Simulation summary

| Formula | Case | Theory | Remark | Co–Cl bond length in the adsorbate [Å] |
|---|---|---|---|---|
| Co(CH3C(CH2)CH3)(tmeda)Cl adsorbed on Al/Co-terminated CoAl(110) | tmeda: tetramethylethylenediamine | rev-vdW-DF2 | a bond is so stretched that an adsorbate may be little more than its pieces | 2.37 |